Relaxed structures from a DFT study of vanadium (V, which isn't a vacancy) on Zr's site in ZrO2 (P21/c)

They can include metastable forms and reference structures, such as a clean host or a free molecule. Learned potentials proposed many of the starting structures, and made any amorphous part.

A periodic cell (O96VZr47, charge -1, net moment 2 μB), relaxed in HSE06:
144
Lattice="-4.2917 -10.4497 -5.2508 4.2917 -10.4497 5.2508 -11.1685 5.2249 5.2802" pbc="T T T"
Zr -3.407 -10.237 -3.76
O -4.955 -9.111 -2.742
O -4.499 -11.784 -2.504
O -4.491 -6.574 -2.497
O -2.614 -14.77 -1.839
O -7.772 -9.547 -1.82
O -2.619 -9.548 -1.844
O -2.615 -4.335 -1.837
Zr -6.064 -10.673 -1.517
Zr -6.048 -5.439 -1.52
Zr -3.819 -13.284 -1.107
Zr -8.967 -8.057 -1.086
Zr -3.809 -8.066 -1.1
O -2.104 -17.383 -0.787
O -7.266 -12.162 -0.772
O -2.108 -12.159 -0.789
O -12.406 -6.941 -0.774
O -7.257 -6.93 -0.775
O -2.101 -6.942 -0.786
O -0.24 -19.646 -0.121
O -5.379 -14.401 -0.124
O -0.226 -14.405 -0.132
O -10.53 -9.181 -0.109
O -5.378 -9.178 -0.115
O -0.226 -9.177 -0.13
O -10.529 -3.958 -0.111
O -0.226 -3.959 -0.134
O -5.371 -3.948 -0.117
O -4.932 -11.719 0.132
O -10.079 -6.495 0.145
O -4.924 -6.491 0.135
O -3.047 -13.962 0.786
O -8.199 -8.737 0.804
O -3.044 -8.742 0.795
O -13.356 -3.524 0.807
O -8.197 -3.519 0.8
O -3.038 -3.505 0.79
Zr -1.329 -18.086 1.094
Zr -6.501 -12.846 1.113
Zr -1.337 -12.837 1.104
Zr -11.655 -7.612 1.121
Zr -6.49 -7.611 1.112
Zr -1.329 -7.621 1.104
Zr -11.658 -2.391 1.112
Zr -6.487 -2.392 1.111
Zr -1.335 -2.349 1.061
Zr -4.234 -15.456 1.528
Zr 0.906 -15.452 1.522
Zr -9.402 -10.227 1.545
Zr -4.25 -10.227 1.536
Zr -9.402 -5.002 1.544
Zr -4.237 -4.992 1.527
Zr 0.906 -4.991 1.519
Zr -4.248 0.225 1.535
Zr 0.94 -10.236 1.559
O -2.527 -16.571 1.841
O -2.545 -11.355 1.846
O -2.533 -6.125 1.837
O -7.692 -11.347 1.854
O -12.841 -6.12 1.856
O -7.696 -6.132 1.862
O -7.694 -0.901 1.852
O -2.549 -0.895 1.858
O -5.803 -14.334 2.509
O -0.651 -14.331 2.495
O -10.963 -9.105 2.521
O -5.811 -9.105 2.513
O -0.645 -9.115 2.504
O -10.962 -3.881 2.519
O -5.809 -3.883 2.514
O -0.651 -3.877 2.497
O -5.811 1.346 2.511
O -5.354 -17.017 2.763
O -10.516 -11.793 2.776
O -5.364 -11.794 2.766
O -0.216 -11.791 2.757
O -10.514 -6.564 2.778
O -5.361 -6.567 2.764
O -0.202 -6.577 2.751
O -10.514 -1.342 2.774
O -5.366 -1.343 2.768
O -8.622 -14.772 3.431
O -3.471 -14.771 3.422
O 1.704 -9.563 3.428
O -8.632 -9.542 3.436
O -3.479 -9.549 3.422
O -8.629 -4.32 3.429
O -3.476 -4.324 3.421
O -8.639 0.908 3.432
Zr -6.925 -15.9 3.737
Zr -1.77 -10.673 3.736
Zr -1.761 -5.45 3.727
Zr -6.923 -5.45 3.747
Zr -6.939 -0.219 3.744
Zr -12.077 -10.674 3.752
Zr -6.936 -10.682 3.753
Zr -12.083 -5.442 3.752
Zr -12.074 -0.224 3.754
Zr 0.509 -8.091 4.144
Zr -9.871 -13.326 4.175
Zr -4.676 -13.287 4.162
Zr 0.529 -13.252 4.156
Zr -9.83 -8.054 4.182
Zr -4.682 -8.062 4.167
Zr -9.832 -2.837 4.175
Zr -4.678 -2.839 4.171
Zr -9.862 2.432 4.167
O -8.134 -12.166 4.483
O -2.973 -12.159 4.477
O 2.197 -12.14 4.462
O -8.134 -6.917 4.507
O -2.969 -6.937 4.468
O -8.125 -1.712 4.486
O -6.241 -9.186 5.146
O -1.087 -9.181 5.129
O -6.246 -3.959 5.147
O -10.943 -11.722 5.404
O -5.793 -11.725 5.396
O -0.642 -11.715 5.39
O -10.942 -6.496 5.413
O -5.792 -6.499 5.394
O -0.639 -6.488 5.383
O -10.941 -1.27 5.404
O -5.794 -1.271 5.4
O -10.917 3.943 5.392
O -3.906 -8.739 6.05
O -9.066 -8.735 6.07
O 1.231 -8.724 6.057
O -9.06 -3.518 6.062
O -3.915 -3.514 6.057
O -9.065 1.717 6.063
Zr -7.359 -7.594 6.406
Zr -2.197 -7.608 6.357
Zr -7.354 -2.396 6.386
Zr -5.109 -10.222 6.799
Zr -5.136 -5.012 6.819
O -8.553 -11.352 7.113
O -3.399 -6.127 7.103
O -8.555 -0.9 7.114
O -8.551 -6.14 7.17
O -6.677 -9.1 7.776
O -6.682 -3.881 7.781
O -6.219 -6.546 8.019
V -7.795 -5.442 8.934
